Simulation summary

monoclinic hafnium oxide, sulfur–lutetium complex (S_O–Lu_Hf), net charge +1, at the O lattice position having 3 Hf atoms 2.04 to 2.14 Å away by r2SCAN => Bader charge of one O atom 3.2 Å from the defect center (higher value of the 2 types at that distance) -1.31 e, Bader charge on a single O atom at 3.3 Å from the defect centre -1.31 e, Bader charge on a single Hf atom at 3.4 Å from the defect centre 2.62 e, Bader charge on a single O atom at 3.4 Å from the defect centre -1.28 e, Bader charge on a single O atom at 3.7 Å from the defect centre -1.35 e, Bader charge on a single O atom at 3.8 Å from the defect centre -1.29 e